DFT results

orthorhombic Sr2Pt [Pnma, orthorhombic] was studied in LDA, where its heat of formation equals -0.64 eV atom⁻¹. Ti4NbTc [C2/m] was studied in r2SCAN, where its heat of formation equals -0.17 eV atom⁻¹.